Computed values

Calculations on an ordered monolayer of the carboxylic acid C13H26O2 (R-COOH → RCOO* + H*, R = dodecyl, H* on a surface anion) on bare rutile SnO2(110) (4.66 molecules per nm², 2 per cell) with BEEF-vdW on rev-vdW-DF2 geometries (remark: not checked against measurements; sensitive to the slab's thickness; not every molecule is bonded to the surface; protons moved, so the layer isn't quite the equation's product) yield a reaction energy per molecule (from the uncoated surface and the gas, negative if favourable) of -2.21 eV.
Calculations on an ordered monolayer of the carboxylic acid C7H6O2 (R-COOH → RCOO* + H*, R = phenyl, H* on a surface anion) on bare hexagonal La2O3(0001) (3.74 molecules per nm², 2 per cell) with r²SCAN+rVV10 on rev-vdW-DF2 geometries (remark: not checked against measurements; includes a rearrangement of the surface) yield a reaction energy per molecule (from the uncoated surface and the gas, negative if favourable) of -2.44 eV.
With r²SCAN+rVV10 on rev-vdW-DF2 geometries, we obtain for an ordered monolayer of the phosphonic acid C8H19O3P (R-PO(OH)2 → RPO3H* + ½ H2, R = octyl) on pristine (111) facet of Ni (4.81 molecules per nm², 1 per cell) (remark: not checked against measurements) a reaction energy per molecule (from the uncoated surface and the gas, negative if favourable) of -2.46 eV and a work function of the uncoated surface of 5.02 eV.
Calculations on an ordered monolayer of the aminosilane C8H21NSi (O-H* + R-SiMe2(NMe2) → O-SiMe2R* + HNMe2, R = butyl) on hydroxylated alpha-phase Al2O3 (1-102) carrying terminal OH at 4.1 nm⁻² and bridging OH at 4.1 nm⁻² (2.74 molecules per nm², 2 per cell) with BEEF-vdW on rev-vdW-DF2 geometries (remark: not checked against measurements) yield a reaction energy per molecule (from the uncoated surface and the gas, negative if favourable) of -1.01 eV.
Calculations on an ordered monolayer of the carboxylic acid C7H6O2 (R-COOH → RCOO* + H*, R = phenyl, H* on a surface anion) on pristine MgO(100) (4.55 molecules per nm², 2 per cell) with r²SCAN+rVV10 on rev-vdW-DF2 geometries (remark: not checked against measurements) yield a reaction energy per molecule (from the uncoated surface and the gas, negative if favourable) of -1.99 eV.
Calculations on an ordered monolayer of the carboxylic acid C13H10O2 (R-COOH → RCOO* + H*, R = biphenyl-4-yl, H* on a surface anion) on uncovered (10-10) surface of hexagonal wurtzite-type ZnO (3.98 molecules per nm², 2 per cell) with r²SCAN+rVV10 on rev-vdW-DF2 geometries (remark: not checked against measurements) yield a reaction energy per molecule (from the uncoated surface and the gas, negative if favourable) of -2.99 eV.
Calculations on an ordered monolayer of the alkyne C10H18 (R-C≡CH → RCC* + ½ H2, R = octyl) on pristine (111) facet of Ir (4.49 molecules per nm², 2 per cell) with optB88-vdW on rev-vdW-DF2 geometries (remark: not checked against measurements; a thicker slab probably binds a little more strongly) yield a reaction energy per molecule (from the uncoated surface and the gas, negative if favourable) of -2.33 eV.
Calculations on an ordered monolayer of the alcohol C12H26O (R-OH → RO* + ½ H2, R = dodecyl) on pristine TiN(100) (3.74 molecules per nm², 1 per cell) with BEEF-vdW on rev-vdW-DF2 geometries (remark: not checked against measurements) yield a reaction energy per molecule (from the uncoated surface and the gas, negative if favourable) of -1.90 eV and a work function of the uncoated surface of 3.15 eV.
Calculations on an ordered monolayer of the aminosilane C22H49NSi (O-H* + R-SiMe2(NMe2) → O-SiMe2R* + HNMe2, R = octadecyl) on hydroxylated monoclinic ZrO2(-111), with 4.5 bridging OH per nm² (2.25 molecules per nm², 1 per cell) with rev-vdW-DF2 (remark: not checked against measurements; includes a rearrangement of the surface) yield a reaction energy per molecule (from the uncoated surface and the gas, negative if favourable) of -2.31 eV and a reaction energy per area (from the uncoated surface and the gas, negative if favourable) of -5.2 eV/nm².
With r²SCAN+rVV10 on rev-vdW-DF2 geometries, we obtain for an ordered monolayer of the carboxylic acid C12H24O3 (R-COOH → RCOO* + H*, R = 11-hydroxyundecyl, H* on a surface anion) on bare GaN(10-10) (2.43 molecules per nm², 2 per cell) (remark: not checked against measurements) a reaction energy per molecule (from the uncoated surface and the gas, negative if favourable) of -4.57 eV.
With rev-vdW-DF2, we obtain for an ordered monolayer of the alcohol C4H10O (R-OH → RO* + H*, R = butyl, H* on a surface anion) on bare TiO2(110) in the rutile structure (5.23 molecules per nm², 2 per cell) (remark: not checked against measurements; sensitive to the slab's thickness; not every molecule is bonded to the surface; protons moved, so the layer isn't quite the equation's product) a reaction energy per molecule (from the uncoated surface and the gas, negative if favourable) of -1.17 eV and a reaction energy per area (from the uncoated surface and the gas, negative if favourable) of -6.1 eV/nm².
With r²SCAN+rVV10 on rev-vdW-DF2 geometries, we obtain for an ordered monolayer of the thiol C11H22S (R-SH → RS* + ½ H2, R = undec-10-enyl) on pristine (110) facet of Ta (5.21 molecules per nm², 2 per cell) (remark: not checked against measurements) a reaction energy per molecule (from the uncoated surface and the gas, negative if favourable) of -3.74 eV and a work function of the uncoated surface of 5.02 eV.
With BEEF-vdW on rev-vdW-DF2 geometries, we obtain for an ordered monolayer of the carboxylic acid C5H10O2 (R-COOH → RCOO* + ½ H2, R = butyl) on bare WC(0001), ending in W (4.55 molecules per nm², 1 per cell) (remark: not checked against measurements; a carboxylate has bent over, and binds through its carbon too) a reaction energy per molecule (from the uncoated surface and the gas, negative if favourable) of -1.57 eV.
Calculations on an ordered monolayer of the phosphonic acid C11H23O3P (R-PO(OH)2 → RPO3H* + ½ H2, R = undec-10-enyl) on bare Cu(100) (4.51 molecules per nm², 2 per cell) with optB88-vdW on rev-vdW-DF2 geometries (remark: not checked against measurements) yield a reaction energy per molecule (from the uncoated surface and the gas, negative if favourable) of -3.03 eV.
Calculations on an ordered monolayer of the carboxylic acid C3H6O2 (R-COOH → RCOO* + ½ H2, R = ethyl) on pristine NiAl(110) (3.46 molecules per nm², 2 per cell) with rev-vdW-DF2 (remark: not checked against measurements) yield a reaction energy per molecule (from the uncoated surface and the gas, negative if favourable) of -1.62 eV, a reaction energy per area (from the uncoated surface and the gas, negative if favourable) of -5.6 eV/nm² and a work function of the uncoated surface of 4.91 eV.